Within PBEsol on HSE06 geometries, a pair made of Zn on a lattice site and Ge on a lattice site in diamond cubic Si (charge 0, spin 1, about Cs symmetry, nucleus: Si with 4 Si at 2.36 Å, 3.83 Å from the atom with the most spin, mean of 2 alike) (remark: the ground state is unsure; the isotropic part lacks core polarization) is found to have a Fermi-contact hyperfine coupling a for silicon-29 of -5.25 MHz and an anisotropic HF interaction constant b for ²⁹Si (defined by A∥ = a + 2b) of -1.99 MHz. A pair made of N at the O position and C at the O position in alpha-quartz SiO₂ (P3₂21, no. 154) (charge 0, spin 1/2, about C1 symmetry, nucleus: Si with 4 O at 1.61 Å, 4.4 Å from the atom with the most spin) was studied in DD-PBE0 on HSE06 geometries (remark: the isotropic part lacks core polarization), where its Fermi-contact hyperfine coupling a for silicon-29 equals -6.66 MHz and its anisotropic HF interaction constant b for ²⁹Si (defined by A∥ = a + 2b) equals -0.60 MHz. Within PBEsol on HSE06 geometries, interstitial Ta in beta-Si3N4 (P63/m) (charge +1, spin 1, about S6 symmetry, nucleus: Si with 4 N at 1.71 to 1.77 Å, 2.82 Å from the atom with the most spin, mean of 6 alike) (remark: the isotropic part lacks core polarization) is found to have a Fermi-contact hyperfine coupling a for silicon-29 of 0.05 MHz and an anisotropic HF interaction constant b for ²⁹Si (defined by A∥ = a + 2b) of -0.53 MHz. Interstitial Fe in 4H-SiC (P63mc) (4H polytype, charge +1, spin 3/2, about C3v symmetry, nucleus: Si with 4 C at 1.88 to 1.90 Å, 3.87 Å from the atom with the most spin, mean of 3 alike) was studied in r2SCAN on HSE06 geometries (remark: the isotropic part lacks core polarization), where its Fermi-contact hyperfine coupling a for silicon-29 equals -6.48 MHz and its anisotropic HF interaction constant b for ²⁹Si (defined by A∥ = a + 2b) equals -0.61 MHz.